Simulation summary

With PBEsol ΔSCF on HSE06 geometries, we obtain for an O atom (bonded to 3 Hf at 1.99 to 2.27 Å; 3.3 Å from the defect's centre; 4.3 Å into the amorphous Hf0.5Zr0.5O2 from the interface) at interstitial H (charge -2; spin moment 1 μB; 4.5 Å into the amorphous Hf0.5Zr0.5O2 from the interface) in a stack of amorphous Hf0.5Zr0.5O2 film on amorphous SiO2 (remark: atoms' shifts narrowly missed their lab check; one small model of the interface; the mean of any spin-split line; includes a wider rearrangement of the stack) an O 1s binding energy shift with respect to the same atom without the defect of -0.28 eV. Calculations on an O atom (in C3H7O; bonded to C, and to 3 Ti of the surface) of reacted iPrOH (split into C3H7O (on Ti) and H (on Ti)) on clean Ti(0001) surface (coverage 0.84 per nm²) with RPBE ΔSCF on r2SCAN+rVV10 geometries (remark: not checked against measurements; other products may be lower) yield a core-level O 1s binding-energy shift (relative to O bonded to H and C in gaseous iPrOH, after adding the adsorbate-free surface's work function) of -1.97 eV. Calculations on an O atom (bonded to 1 Ga at 1.79 Å and 2 Zn at 1.93 to 1.94 Å; 2.5 Å from the defect's centre; 0.5 Å into the amorphous InGa3Zn2O8 from the interface) at an O vacancy with added 2 F (charge 0; 2.4 Å into the amorphous InGa3Zn2O8 from the interface) in a stack of amorphous HfO2 film on amorphous InGa3Zn2O8 with HSE06 ΔSCF (remark: atoms' shifts narrowly missed their lab check; one small model of the interface) yield an O 1s binding energy shift with respect to the same atom without the defect of 0.43 eV. With HSE06 ΔSCF on r2SCAN+rVV10 geometries, we obtain for an O atom (in Cl3HMoO2; bonded to H, O and Mo; donating an H bond to O) of the adsorbed product of the step O-MoCl4* + H2O2 → O-MoCl3(OOH)* + HCl (earlier: MoCl5 binds at O-H and loses Cl as HCl) on α-cristobalite SiO2(101) with 4.9 single silanols per nm² (coverage 0.61 per nm²) (remark: not checked against measurements; the product may have lower forms; less sure, as electrons probably drifted into a level that the hole pulls down) a ΔEB(O 1s) relative to gas-phase H2O2 (O bonded to H and O) of -0.55 eV.